PtAg5, (10-10) film, ~13 Å thick ({11-20} of the parent hexagonal lattice), outermost Ag replaced by Hg by HISS → computed band gap E_g 0.00 eV
Mg2Zn2SSeTe2 (space group P-4) by HSE06 → formation energy per atom -0.98 eV per atom